compound & space group & method & result \\
\hline
RbBrCl$_3$ & P1, triclinic & r²SCAN+rVV10 shifted to the HSE06 gap & n at 589 nm along the indicatrix axis 39° from the crystallographic c axis 1.59; RI at 589 nm (vibration direction 51° from b) 2.02; RI at 589 nm (vibration direction 49° from b) 2.44 \\
sodium cadmium arsenide NaCd$_4$As$_3$ & R$\bar{3}$m, rhombohedral & r²SCAN & minimum Cd–As interatomic distance 2.65 Å; minimum Na–As interatomic distance 3.17 Å \\
Na2MnPuS4 & P2/m & r²SCAN & mean Bader basin volume V$_{Bader}$ of Na 9.2 Å^3; mean Bader basin volume V$_{Bader}$ of Mn 12.1 Å^3; mean Bader basin volume V$_{Bader}$ of Pu 18.5 Å^3; mean Bader basin volume V$_{Bader}$ of S 30.4 Å^3 \\
strontium nickel iridium antimonide Sr$_2$Ni$_3$IrSb$_4$ & P$\bar{4}$m2, tetragonal & r²SCAN & N(E$_F$) including spin-orbit coupling 0.65 per eV per atom \\